Simulation summary

According to r2SCAN+U+rVV10, CoTa2O7 (C2/c) has a net spin moment of 0.0 Bohr magnetons per atom.
At the PET-MAD, harmonic, on a structure that the potential relaxed and DFT didn't level, Ga2Te (C2/m) shows a lowest Γ-point optical phonon frequency from a machine-learned potential (negative if imaginary) of 3 cm⁻¹, a highest Γ-point phonon frequency without LO-TO splitting (machine-learning potential) of 283 cm⁻¹, a phonon ω_min over cell-doubling q (ML potential, < 0 if imaginary) of 1 cm⁻¹, a MLIP minimum phonon frequency ω_min (negative if imaginary, otherwise 0) of 0 cm⁻¹, a MLIP maximum phonon frequency of 283 cm⁻¹ and an average vibrational frequency calculated with a machine-learned force field of 134 cm⁻¹.
According to r²SCAN, orthorhombic Pb3O4 (Pbam) has a high-frequency dielectric constant ε_∞ (r2SCAN) of 5.40.
According to r²SCAN, La2AlO4 (I4/mmm) has a cell volume per atom of 13 Å3/atom.
At the r2SCAN with spin-orbit coupling, self-consistent level, MnPo2 (P-3m1) shows a self-consistent r2SCAN magnetocrystalline anisotropy constant K of 15.83 MJ/m³ and a magnetocrystalline anisotropy energy per magnetic site in r2SCAN with self-consistent spin-orbit coupling of 8.612 meV.
According to r2SCAN+D4, TeS4O14 (P21/c) has a net spin moment of 0.0 Bohr magnetons per atom.
At the r²SCAN level, WB2O5 (P21/c) shows a ΔE_f of -2.1 eV atom⁻¹.
At the the relaxation of a second structure type (r2SCAN) level, NaCaSb (P-62m) shows a DFT bandgap difference (half-Heusler minus original structure) of 0.60 eV and a ΔV/V_initial (initial phase → half-Heusler) of 15.0 %.
At the r²SCAN level, La7B (P-31m) shows a ΔE_f of -0.1 eV atom⁻¹.
According to HSE06, Hf2Sn4Ta2O13 (P1) has a computed minimum direct band gap of 2.62 eV.
At the r²SCAN level, the (1 1 0) surface plane of NaOsSiO5 (C2/c) shows a workfunction of 4.8 eV.
According to a fit to the RPA's screening (on r2SCAN's bands), NbPO5 (C2221) has a screening parameter μ of 1.41 Å⁻¹.
At the r²SCAN level, Ba3Mn4Zn4As4Te5 (P-4m2) shows a net spin moment of 0.0 Bohr magnetons per atom.
According to the relaxation of a second structure type (r2SCAN+rVV10), AgAt (F-43m) has a change in DFT band gap on transformation to the rock-salt structure of -0.31 eV and a change in volume ΔV/V_0 upon conversion to the B1 (rock salt) phase of -19.8 %.
At the r²SCAN level, the (10-11) surface of Sr5Ni2Pd11 (R-3m) shows a γ_surf of 1.2 J/m².
According to r2SCAN+rVV10, AgZn3ScSe5 (C2221) has a crystal density of 5.11 g/cm3, a ΔE vs. competing phases of 96 meV atom⁻¹ and an atomization energy per atom of 3.51 eV atom⁻¹.